First-principles data

1. Ni2AlGe in P4/mmm: HSE06 hybrid DFT (remark: doubtful: the cell and its end members may not have kept one structure) energy of mixing from NiAl and NiGe in the Pm-3m structure -47.59 meV/atom